Simulation summary

Si(100)-(2×1) with each dimer carrying OH on one atom and H on the other, OH always on the same side of the row, reaction O-H* + GaMe3 → O-GaMe2* + CH4 (first ligand exchange), lateral cell area of 1.18 nm² | r2SCAN+rVV10 (remark: not checked against measurements) | precursor-state adsorption energy before reaction (negative = bound): -0.90 eV | reaction energy with both reactants and products at infinite separation: -1.68 eV | energy of the adsorbed products relative to the separated reactants, before desorption: -1.56 eV